First-principles data

When gaseous RuEt (name: ethylruthenium) is calculated with ωB97X-D3(BJ) (remark: a species has a lower, rearranged form), the Ru–C interatomic distance (central atom to ligand) is 2.028 Å. We ran RPBE on rescaled r²SCAN geometries on a freestanding 0.4-nm-thick (010)-oriented thin film of Ru₂Si (Pnma, #62) (2-layer slab) and found that its g(EF), electronic density of states per atom at the Fermi level is 0.712 states/(eV atom). We ran DD-RSH-CAM on Se on O's site in cubic Y2O3 (Ia-3) (remark: this charge state isn't settled) and found that its nearest-neighbour Se–O distance, charge state +6 is 1.66 Å, its Se displacement from the ideal lattice site, charge state +6 is 2.40 Å, its nearest-neighbour Se–O distance, charge state +4 is 1.75 Å, its Se displacement from the ideal lattice site, charge state +4 is 2.04 Å, its nearest-neighbour Se–O distance, charge state +2 is 1.82 Å and its Se displacement from the ideal lattice site, charge state +2 is 1.36 Å. We ran HSE06 on r²SCAN geometries on a Zn atom (bonded to 4 O; 3.83 Å from the defect) at an O vacancy holding one H (charge -1; as H on metal; the missing O was bonded to 2 In, 1 Ga and 1 Zn; nearest metals Zn at 2.1 Å, Ga at 2.2 Å, In at 2.6 Å, Ga at 3.2 Å and In at 3.2 Å) in underdense amorphous InGaZnO₄ of density 4.75 g/cm³ (remark: such values missed their lab check; a learned potential made the glass; it may ionize in a larger cell; metals trap two of the electrons, and in HSE06 such forms are almost never as stable as charge +1; includes a lasting rearrangement of the glass) and found that its electric quadrupole interaction constant C_Q(⁶⁷Zn) is 29.5 MHz. We ran r²SCAN+rVV10 on wurtzite Al₀.₆₇Sc₀.₃₃N containing 16.7 at.% boron relative to total cations ((0001) film, equibiaxial strain -1%, one SQS realization, cell contents Al₂₄Sc₁₆B₈N₄₈) and found that its mean Born effective charge of Al, ⊥ c is 2.64 e, its mean Z*zz of Al (z ∥ c) is 2.78 e, its mean Born effective charge of Sc, ⊥ c is 3.19 e, its mean Z*zz of Sc (z ∥ c) is 3.36 e, its mean Born effective charge of B, ⊥ c is 2.50 e and its mean Z*zz of B (z ∥ c) is 2.18 e. We ran RPBE on r²SCAN geometries on an additional gold atom in the amorphous Ta₅₀Si₂₀N₃₀ matrix (atom relaxed after insertion at the largest voids, unweighted mean over sites) (remark: the same calculation in r2SCAN missed its lab check; a learned potential made the glass; the glass settled further at some sites; other atoms move most in some hops; single hops understate the barrier to diffusion) and found that its migration barrier of the lowest-energy single hop, relative to its starting site is 1.78 eV and its solution energy at the saddle point of the lowest-barrier hop, relative to bulk Au is 2.41 eV. When an additional tantalum atom in the amorphous Ti₄₂Si₈N₅₀ matrix (atom relaxed after insertion at the largest voids, unweighted mean over sites) is calculated with RPBE on r²SCAN geometries (remark: not checked against measurements; a learned potential made the glass), the solution energy relative to bulk Ta is 0.01 eV. When AsI₃ as a crystalline solid (molecular solid, R3̄, 2 f.u. per primitive cell) is calculated with r²SCAN+rVV10//rev-vdW-DF2 (remark: the same calculation in rev-vdW-DF2 missed its lab check on differences between like compounds; melting and decomposition are ignored; the crystal's bond lengths may be wrong, to judge by measurements; the molecule's bonding changes as it leaves the crystal; the crystal's vibrations may need more k-points), the base-10 logarithm of the vapor pressure in Pa at 25 °C is -1.1, the base-10 logarithm of the vapor pressure in Pa at 150 °C is 3.5, the base-10 logarithm of the vapor pressure in Pa at 200 °C is 4.7, the base-10 logarithm of the vapor pressure in Pa at 250 °C is 5.6 and the T_sub at a vapor pressure of 1 Torr is 375 K. When gaseous RhOBr (name: bromooxorhodium) is calculated with binary-encounter-Bethe (BEB) theory on Hartree-Fock orbitals with an ωB97M-V threshold (remark: not checked against measurements; its ionization threshold is unsure; Hartree-Fock's electronic state may differ from DFT's), the total electron ionization cross section at 70 eV is 9.82 Å², the total electron ionization cross section at 100 eV is 9.64 Å², the total electron ionization cross section at 200 eV is 7.85 Å², the total electron ionization cross section at 500 eV is 4.74 Å² and the total electron ionization cross section at 1000 eV is 2.91 Å². We ran harmonic transition-state theory on optB88-vdW//rev-vdW-DF2 on the reaction Ni(iPr-amd)* + H* → Ni* + HiPr-amd* on Ni/Si-terminated NiSi(111) (HiPr-amd: N,N'-diisopropylacetamidine, iPr-amd: N,N'-diisopropylacetamidinate) (remark: the same calculation in rev-vdW-DF2 missed its lab check on barriers; no saddle was found on the path) and found that its log₁₀(k1/s⁻¹), forward step, per site with θ = 1 for each adsorbed reactant, T = 200 °C is -7.5, its log₁₀(k1/s⁻¹), forward step, per site with θ = 1 for each adsorbed reactant, T = 300 °C is -3.6, its log₁₀(k1/s⁻¹), forward step, per site with θ = 1 for each adsorbed reactant, T = 400 °C is -0.9 and its log₁₀(k_−1/s⁻¹), reverse step, per site with θ = 1 for each reacting adsorbate, T = 300 °C is 1.8. We ran detailed balance with unit sticking on rev-vdW-DF2 on adsorbed HCN on Si-terminated NiSi₂(111) (remark: this method missed its lab check on binding energies) and found that its log10(k_des/s⁻¹) at 200 °C is 8.5, its log10(k_des/s⁻¹) at 300 °C is 9.9 and its log10(k_des/s⁻¹) at 400 °C is 10.9. We ran optB88-vdW//rev-vdW-DF2 on MoO₂I₂* → MoO₂I* + I* on Mo(110) (remark: this method puts whole depositions too far uphill; a bond is so stretched that an adsorbate may be little more than its pieces) and found that its reaction energy with each species adsorbed separately is -0.38 eV. When the reaction BuSH → SBu* + H* (by S-H scission, on the surface's metal atoms; BuSH = butanethiol) on Ru(0001) surface covered by a quarter monolayer of oxygen on hcp sites in a (2×2) pattern (supercell area 1.01 nm², p_gas = 10 Pa) is calculated with transition-state theory on r²SCAN+rVV10 (remark: this method missed its lab check on sticking probabilities; with estimated vibrations), the Arrhenius activation energy of the surface reaction starting from the adsorbed state at 250 °C is 0.43 eV, the log10(ν / s⁻¹) of the reaction out of the adsorbed state at 250 °C is 13.1, the common logarithm of the forward reaction rate coefficient (per second, from the adsorbed state) at 250 °C is 8.9, the lg(k_rev/s⁻¹), T = 250 °C is 1.7 and the log10 of the reaction probability per impingement at T = 250 °C is 0.0. We ran LAK on r²SCAN geometries on an O atom (bonded to 3 In; 3.25 Å from the defect) at an O vacancy holding one H (charge -1; as H on metal; the missing O was bonded to 3 In and 1 Ga; nearest metals Ga at 1.6 Å, In at 2.2 Å, In at 2.4 Å, In at 2.5 Å and Ga at 3.4 Å) in amorphous multicomponent oxide with In, Ga and Zn cations in a mole ratio of 2:1:2 (remark: such values missed their lab check; a learned potential made the glass; the structure isn't a minimum in HSE06; it may ionize in a larger cell; metals trap two of the electrons, and in HSE06 such forms are almost never as stable as charge +1) and found that its ¹⁷O NMR quadrupolar coupling parameter C_Q is 4.90 MHz. When the addition reaction MoO₂Br₂ + Si₂H₆ → MoO(SiH₃O)(SiH₃)Br₂ in the gas phase is calculated with CCSD(T)//ωB97X-D3(BJ) (remark: not checked against measurements; its basis overbinds saddles with such heavy atoms, so the barrier is probably too low), the singlet TS enthalpy relative to isolated reactants (T = 298 K) is 138.4 kJ/mol. We ran r²SCAN+rVV10 on a surface Al atom (bonded to 9 Al, and to Cl of the adsorbate; 0.1 Å above the adsorbate-free surface's top heavy atom) beside reacted SiCl4 (split into Cl3Si (on Al) and Cl (on Al)) on clean Al(111) surface (surface coverage 0.91 nm⁻²) (remark: other products may be lower) and found that its minimum bond distance r_min(Al–Al) is 2.78 Å, its Al-Al bond length (max) is 2.92 Å and its length of the Al-Cl bond to the adsorbed species is 2.61 Å. When the gas-phase reaction CH2CCHC(CH2)OH → CH2C(OH)CHCCH + H is calculated with CCSD(T)//PBE0-D3(BJ) (remark: not checked against measurements), the heat of reaction, ΔH, at 298 K is 348.4 kJ/mol. We ran PBEsol on r²SCAN+rVV10 geometries on a vacuum-separated Hf₀.₅Zr₀.₅O₂ (001) slab containing 6 cation planes and constructed from the non-centrosymmetric orthorhombic structure (space group Pca2_1) (each surface takes up 2 NH₃ per 26 Å² cell, polar direction c, Hf and Zr ordered in alternate layers, face polarities refer to the film as cut) (remark: not checked against measurements; the film left that phase as it relaxed, and what it became depends on the search) and found that its surface excess energy per unit area relative to the parent crystal and gaseous NH₃ at 0 K, averaged over both sides is 0.435 J/m² and its relative energy (references: bulk monoclinic P21/c and free NH₃, 0 K) is 175.6 meV per cation. When near-interface oxygen vacancy in a-Al₂O₃/a-In₃GaZn₂O₈ (at a depth of 5.2 Å in amorphous Al₂O₃ from interface 1, 4-fold coordinated by Al) is calculated with HSE06 (remark: one site in one model; this method missed its lab check), the isotropic part of the 27Al hyperfine tensor at the atom with the largest spin, charge state +1 is 429.5 MHz. We ran HSE06 on the complex formed by an Y dopant on an Al site and a vacant Al site (Y_Al–Va_Al) in wurtzite AlN (M_tot = 2 μ_B at q = +1, M_tot = 3 μ_B at q = 0, metastable state at q = 0) (remark: the same atoms are lower as another defect; a lower electronic state was found) and found that its ΔQ in the one-dimensional configuration coordinate diagram (+1/0) is 2.16 amu^½ Å and its maximum atomic displacement between charge states +1 and 0 is 0.22 Å. When Si(OH)(OtBu)3 adsorbed on α-cristobalite SiO2(101) with 4.9 single silanols per nm² (molecular adsorption, coverage 0.61 nm⁻²) is calculated with r²SCAN+rVV10, the deformation energy of the surface is 0.21 eV, the adsorbate distortion energy is 0.16 eV, the interaction energy of the deformed adsorbate and surface is -1.90 eV and the nonlocal dispersion contribution to the adsorption energy is -0.64 eV. We ran LC-ωPBE-D3(BJ)/SMD//B3LYP-D4 on the breaking in water of the gallium–oxygen bond of Ga(OH)₂(H₂O)-OGa(OH)₂(H₂O), a cluster mimicking Ga₂O₃, by NH₂OH binding through its own oxygen (with 3 extra explicit water molecules and 1 M etchant, route where the new group first attaches to the metal) (remark: this method missed its lab check; the change with temperature is unreliable; the metal has fewer neighbors than in many solids, so may react far more easily than its film; the metal may hold too few waters; ωB97M-V's barriers on metals are below measured ones; forms with a further bridge, which can be much lower, were left out) and found that its log₁₀(k_TST/s⁻¹) per bond (80 °C, [etchant] = 1 M) is 7.3. When Ru₂Al₃ (I4/mmm, #139) (off-stoichiometric, +0.2 at.% Ru) is calculated with RPBE + transition-state theory with r²SCAN vibrations (remark: the same calculation in r2SCAN missed its lab check on diffusion in compounds; a lower path may exist; uses lower magnetic states in which it wasn't relaxed), the diffusion activation energy Q of Ru in the c direction at 300 °C (net atomic transport, not tracer) is 3.12 eV, the base-10 logarithm of the net-transport diffusion coefficient of ruthenium along [001], as distinct from its tracer value, in cm²/s at 100 °C is -43.8, the base-10 logarithm of the net-transport diffusion coefficient of ruthenium along [001], as distinct from its tracer value, in cm²/s at 300 °C is -29.0 and the base-10 logarithm of the net-transport diffusion coefficient of ruthenium along [001], as distinct from its tracer value, in cm²/s at 400 °C is -25.0. When wurtzite Al₀.₇₅Sc₀.₂₅N doped with Si (6.25% of cation sites), charge-compensated by cation vacancies (2.08% of cation sites) (fully relaxed, single Al₃₂Sc₁₂Si₃N₄₈ SQS) is calculated with r²SCAN (remark: the same calculation in HSE06 missed its lab check), the theoretical bandgap (counting any defect levels) is 3.15 eV. We ran harmonic transition-state theory on RPBE//rev-vdW-DF2 on the reaction Ir(acac)2* + H* → Ir(acac)* + Hacac* on Ir(211) (Hacac: acetylacetone (enol), acac: acetylacetonate) (remark: the path may rise further; a lower path, on which other bonds change too, may exist; the barrier may be far too high, as the path may not begin at the reactant's lowest pose; only an estimate, as no saddle converged) and found that its log₁₀(k1/s⁻¹), forward step, per site with θ = 1 for each adsorbed reactant, T = 200 °C is -13.6, its log₁₀(k1/s⁻¹), forward step, per site with θ = 1 for each adsorbed reactant, T = 300 °C is -9.1, its log₁₀(k1/s⁻¹), forward step, per site with θ = 1 for each adsorbed reactant, T = 400 °C is -5.9 and its log₁₀(k_−1/s⁻¹), reverse step, per site with θ = 1 for each reacting adsorbate, T = 300 °C is -9.0. We ran transition-state theory on rev-vdW-DF2//r²SCAN+rVV10 on the reaction N-H* + HfCp2Me2 → N-Hf(C5H5)2Me* + CH4 (HfCp2Me2 = bis(cyclopentadienyl)dimethylhafnium) at a full inhibitor layer of butanal (bound by butanal → C4H8O*; 0.9 per nm²) on non-crystalline Si₃N₄ with 4.3 surface NH₂ and 4.3 surface NH per square nanometer (supercell area 1.16 nm², p_gas = 10 Pa) (remark: not checked against measurements; its edge-sharing tetrahedra may be unusually reactive; one patch of a glass that a learned potential made; the slab has a lower form; with estimated vibrations) and found that its Arrhenius activation energy of the surface reaction starting from the adsorbed state at 250 °C is 0.83 eV, its common logarithm of the forward reaction rate coefficient (per second, from the adsorbed state) at 250 °C is 2.9, its lg(k_rev/s⁻¹), T = 250 °C is -6.4 and its log10 of the reaction probability per impingement at T = 250 °C is -8.6. When a surface In atom (bonded to 3 P, and to Br of the adsorbate; 0.2 Å below the adsorbate-free surface's top heavy atom) beside reacted HBr (split into Br (on In) and H (on P)) on bare InP(110) surface (surface coverage 0.68 nm⁻²) is calculated with HSE06 ΔSCF on r²SCAN+rVV10 geometries (remark: its lab check passed, but had no case like this; other products may be lower), the In 3d5/2 binding energy shift relative to the substrate peak is -0.32 eV. When a Zn atom (neighbours O at 1.92, 1.97, 2.10 and 2.35 Å; H at 1.64 Å; nearest metal Zn at 2.78 Å; 1.64 Å from the defect) at an O vacancy holding two H (charge 0; as two H on metals; the missing O was bonded to 1 In and 3 Zn; nearest metals Zn at 1.9 Å, Zn at 1.9 Å, In at 2.1 Å, Zn at 2.2 Å and In at 3.6 Å) in amorphous In-Ga-Zn oxide (In:Ga:Zn = 5:1:6) is calculated with HSE06 ΔSCF on r²SCAN geometries (remark: not checked against measurements; a learned potential made the glass), the core-electron binding energy shift ΔCEBE of Zn 2p from the Zn mean in the defect-free film is -0.04 eV. When Zr₃Rh₅ (Cmcm, #63) (r2SCAN-optimized geometry with lattice parameters b < c < a) is calculated with PBEsol + Boltzmann transport with a constant mean free path (remark: the same calculation in r2SCAN missed its lab check), the single-band carrier concentration at 295 K from the absolute value of the mean RH is 13.5 ×10²² cm⁻³ and the μ_Hall/ℓ (T = 295 K, MFP ℓ in nm) is 0.183 cm² V⁻¹ s⁻¹. We ran r²SCAN + harmonic transition-state theory on a regular Si-N bond near the interface of nitrided SiO2 on Si(001) (1.5 Å into the amorphous SiO2 from interface 1, total charge 0, reaction: Si-N + H2 → Si-H + H-N) (remark: one path at one site in one model; may include a change elsewhere in the stack; the reactants have a lower arrangement; only H's modes are counted; no tunnelling; not checked against measurements) and found that its forward kinetic isotope effect, kH/kD, at 125 °C is 1.9 and its forward kinetic isotope effect, kH/kD, at 400 °C is 1.9. We ran r²SCAN+rVV10 on the reaction P-O + HF → P-F + H-O of one molecule with one P-O bond in amorphous phosphosilicate with a 1:8 phosphorus-to-silicon atom ratio (represented by Si₃₂P₄O₇₄) (for cleavage of one 1.58 Å bond selected for a low transition-state energy, where the attacked P has 4 O neighbors and the departing O has 2 P neighbors, with an P–O–P angle of 132°) (remark: the glass is a bond-switching model; the highest of 3 saddles; the H passes by way of another atom; a higher saddle may lie on the way) and found that its theoretical Eg (Γ point, TS) is 4.87 eV. We ran r²SCAN ΔSCF on r²SCAN+rVV10 geometries on a Hf atom (in C12H33HfN4; bonded to 4 N, and to O of the surface) of reacted Hf(NEtMe)4 (turned into C12H33HfN4 (with H from the slab, on O)) on Si(100)-(2×1), with one OH and one H on each dimer, and every OH on the same side of the row (coverage 0.42 per nm²) (remark: its lab check passed, but had no case like this; its calibration, in a metal, may not carry over; other products may be lower; less sure, as electrons probably drifted into a level that the hole pulls down; less sure for a transition metal in a compound) and found that its Hf 4f7/2 core-electron binding energy (CEBE) from the adsorbate-free substrate's vacuum level on a scale anchored to one measured line is 20.05 eV.